First-principles data

When Ti₂ZrHfN₄ [#10] is calculated with r2SCAN, the ε″ (interband, 0.5 eV) is 74, the ε″ (interband, 0.75 eV) is 18, the ε″ (interband, 1 eV) is 8.0, the ε″ (interband, 1.25 eV) is 5.0, the ε″ (interband, 1.5 eV) is 4.0 and the ε″ (interband, 2 eV) is 2.5.
When In₃Au₄Y [#166] is calculated with r2SCAN, the ε″ (interband, 0.5 eV) is 77, the ε″ (interband, 0.75 eV) is 77, the ε″ (interband, 1 eV) is 54, the ε″ (interband, 1.25 eV) is 41, the ε″ (interband, 1.5 eV) is 32 and the ε″ (interband, 2 eV) is 22.
We ran r2SCAN on Ru₅Zr₄Y [#123] and found that its ε″ (interband, 0.5 eV) is 25, its ε″ (interband, 0.75 eV) is 28, its ε″ (interband, 1 eV) is 25, its ε″ (interband, 1.25 eV) is 26, its ε″ (interband, 1.5 eV) is 30 and its ε″ (interband, 2 eV) is 21.
When Sn₃NiLa₂ [#25] is calculated with r2SCAN, the ε″ (interband, 0.5 eV) is 37, the ε″ (interband, 0.75 eV) is 38, the ε″ (interband, 1 eV) is 32, the ε″ (interband, 1.25 eV) is 35, the ε″ (interband, 1.5 eV) is 24 and the ε″ (interband, 2 eV) is 16.
We ran r2SCAN on GaZn₄Au₃La₂ [#115] and found that its ε″ (interband, 3 eV) is 9.6 and its ε″ (interband, 5 eV) is 8.0.
When GaZn₂SrGe [#44] is calculated with r2SCAN, the ε″ (interband, 0.5 eV) is 43, the ε″ (interband, 0.75 eV) is 23, the ε″ (interband, 1 eV) is 13, the ε″ (interband, 1.25 eV) is 16, the ε″ (interband, 1.5 eV) is 17 and the ε″ (interband, 2 eV) is 20.
When NiRh2Ir [I4/mmm] is calculated with r2SCAN, the ε″ (interband, 0.5 eV) is 183, the ε″ (interband, 0.75 eV) is 133, the ε″ (interband, 1 eV) is 115, the ε″ (interband, 1.25 eV) is 101, the ε″ (interband, 1.5 eV) is 64 and the ε″ (interband, 2 eV) is 38.
When Al₃Ir₂Sr₂ [#12] is calculated with r2SCAN, the ε″ (interband, 3 eV) is 8.4 and the ε″ (interband, 5 eV) is 4.9.
When Al₃Zn₂Mg [#71] is calculated with r2SCAN, the ε″ (interband, 0.5 eV) is 64, the ε″ (interband, 0.75 eV) is 57, the ε″ (interband, 1 eV) is 51, the ε″ (interband, 1.25 eV) is 49, the ε″ (interband, 1.5 eV) is 50 and the ε″ (interband, 2 eV) is 47.
We ran r2SCAN on ZnEu [#221] and found that its ε″ (interband, 3 eV) is 11 and its ε″ (interband, 5 eV) is 5.3.
When Al₆PdZr₂ [#164] is calculated with r2SCAN, the ε″ (interband, 3 eV) is 19 and the ε″ (interband, 5 eV) is 11.
When CuIr₄La₂Si₃ [#115] is calculated with r2SCAN, the ε″ (interband, 0.5 eV) is 41, the ε″ (interband, 0.75 eV) is 33, the ε″ (interband, 1 eV) is 32, the ε″ (interband, 1.25 eV) is 22, the ε″ (interband, 1.5 eV) is 25 and the ε″ (interband, 2 eV) is 20.
We ran r2SCAN on HfZrBiAs [P-6m2] and found that its ε″ (interband, 0.5 eV) is 57, its ε″ (interband, 0.75 eV) is 41, its ε″ (interband, 1 eV) is 33, its ε″ (interband, 1.25 eV) is 28, its ε″ (interband, 1.5 eV) is 20 and its ε″ (interband, 2 eV) is 16.
We ran r2SCAN on ZnRu₃Zr₄ [#47] and found that its ε″ (interband, 3 eV) is 18 and its ε″ (interband, 5 eV) is 12.
We ran r2SCAN on GaIn₂Sr₆ [#69] and found that its ε″ (interband, 3 eV) is 4.1 and its ε″ (interband, 5 eV) is 3.3.
We ran r2SCAN on In₂MgSr [#63] and found that its ε″ (interband, 0.5 eV) is 45, its ε″ (interband, 0.75 eV) is 35, its ε″ (interband, 1 eV) is 38, its ε″ (interband, 1.25 eV) is 34, its ε″ (interband, 1.5 eV) is 25 and its ε″ (interband, 2 eV) is 20.
When CrPt2Sn4 [R-3m] is calculated with r2SCAN, the ε″ (interband, 0.5 eV) is 44, the ε″ (interband, 0.75 eV) is 43, the ε″ (interband, 1 eV) is 31, the ε″ (interband, 1.25 eV) is 24, the ε″ (interband, 1.5 eV) is 18 and the ε″ (interband, 2 eV) is 19.
When Zr2RhZn [P4/mmm] is calculated with r2SCAN, the ε″ (interband, 0.5 eV) is 64, the ε″ (interband, 0.75 eV) is 46, the ε″ (interband, 1 eV) is 32, the ε″ (interband, 1.25 eV) is 28, the ε″ (interband, 1.5 eV) is 25 and the ε″ (interband, 2 eV) is 21.
When GaIr₄Zr₂Si₃ [#115] is calculated with r2SCAN, the ε″ (interband, 0.5 eV) is 47, the ε″ (interband, 0.75 eV) is 33, the ε″ (interband, 1 eV) is 19, the ε″ (interband, 1.25 eV) is 19, the ε″ (interband, 1.5 eV) is 21 and the ε″ (interband, 2 eV) is 16.
We ran r2SCAN on Zn₂Au₂Ca₃As₄ [#164] and found that its ε″ (interband, 3 eV) is 15 and its ε″ (interband, 5 eV) is 8.0.
When Ir₂ZrHf [#63] is calculated with r2SCAN, the ε″ (interband, 0.5 eV) is 32, the ε″ (interband, 0.75 eV) is 26, the ε″ (interband, 1 eV) is 34, the ε″ (interband, 1.25 eV) is 31, the ε″ (interband, 1.5 eV) is 25 and the ε″ (interband, 2 eV) is 21.
We ran r2SCAN on ScMnFeC2 [I-4m2] and found that its ε″ (interband, 0.5 eV) is 31, its ε″ (interband, 0.75 eV) is 39, its ε″ (interband, 1 eV) is 37, its ε″ (interband, 1.25 eV) is 26, its ε″ (interband, 1.5 eV) is 22 and its ε″ (interband, 2 eV) is 18.
When AgPd₂Mo [#123] is calculated with r2SCAN, the ε″ (interband, 3 eV) is 17 and the ε″ (interband, 5 eV) is 6.5.
When distrontium rhodate [#139] is calculated with r2SCAN, the ε″ (interband, 3 eV) is 2.6 and the ε″ (interband, 5 eV) is 4.8.